First-principles data

Within hybrid DFT (HSE06), Cu2CdSiSeS3 (Cm) is found to have a net spin moment of 0.00 Bohr magnetons per atom.
Within HSE06+D3, ScGeSe3 (Cmc21) is found to have a net spin moment of 0.00 Bohr magnetons per atom.
Within hybrid DFT (HSE06), monoclinic ZrTaO4 (zirconium tantalum oxide) (P21/c, #14) is found to have a net spin moment of 0.00 Bohr magnetons per atom.
trigonal In2Se (diindium selenide) (P-3m1, #164) was studied in r²SCAN+rVV10, where its net spin moment equals 0.00 Bohr magnetons per atom.
Within HSEsol, rock-salt barium monotelluride (Fm-3m, #225) is found to have a net spin moment of 0.00 Bohr magnetons per atom.
Within HSE06+D3, KTlBr4 (Pnna) is found to have a net spin moment of 0.00 Bohr magnetons per atom.
Within DFT (r2SCAN), hexagonal Sc4SnN3 (scandium tin nitride) (P63/mmc, #194) is found to have a net spin moment of 0.00 Bohr magnetons per atom.
Within DFT (r2SCAN), tetragonal CdSc2O2 (cadmium scandium oxide) (I4/mmm, #139) is found to have a net spin moment of 0.00 Bohr magnetons per atom.
Within DFT (r2SCAN), CrFe11Si4 (R-3m) is found to have a net spin moment of 0.00 Bohr magnetons per atom.
cubic Ga4GeS4 (Pa-3, #205) was studied in r²SCAN+rVV10, where its net spin moment equals 0.00 Bohr magnetons per atom.
Within r²SCAN+rVV10, triclinic Sc4Ga4O11 (scandium gallium oxide) (P1, #1) is found to have a net spin moment of 0.00 Bohr magnetons per atom.
Within DFT (r2SCAN), monoclinic Sr2FeAl3O8 (strontium iron aluminum oxide) (P21, #4) is found to have a net spin moment of 0.00 Bohr magnetons per atom.
monoclinic Y5W2O12 (yttrium tungsten oxide) (C2/m, #12) was studied in r²SCAN+U (remark: the magnetic order is undecided), where its net spin moment equals 0.05 Bohr magnetons per atom.
NaCl-type stannous sulfide was studied in DFT (r2SCAN), where its net spin moment equals 0.00 Bohr magnetons per atom.
Within DFT (r2SCAN), tetragonal PtPb2 intermetallic (I4/mcm, #140) is found to have a net spin moment of 0.00 Bohr magnetons per atom.
Within DFT (r2SCAN), orthorhombic MgGa2 intermetallic (Pbam, #55) is found to have a net spin moment of 0.00 Bohr magnetons per atom.